DFT results

| crystal | case | functional | remark | integrated absorption intensity A gained per cell, as for one IR line of equal height [km/mol] |
|---|---|---|---|---|
| Si(001)-2×1 surface without adsorbates | gain peak (mostly the scissor of PH2 bonded to Ge) in the infrared difference spectrum (after less before, reacting groups only, field normal to the surface, 20 cm-1 line width) of the step PH3(g) → PH2* + H* (at the two atoms of one dimer (bare Ge and bare Ge)), 2.4 nm² cell | r2SCAN+rVV10 | not checked against measurements; the product may have lower forms | 1.0 |
| alpha-cristobalite SiO₂ (101) surface carrying 4.9 × 10¹⁴ single silanols/cm² | gain peak (mostly the O-H stretch of weakly hydrogen-bonded OH bonded to Ru and Si) in the infrared difference spectrum (after less before, reacting groups only, field normal to the surface, 20 cm-1 line width) of the step O-H* + Ru(EtCp)(dmpd) → O-Ru(dmpd)* + EtCpH (dmpd = 2,4-dimethylpentadienyl), 1.6 nm² cell | r2SCAN+rVV10 | not checked against measurements; the product may have lower forms | 4.1 |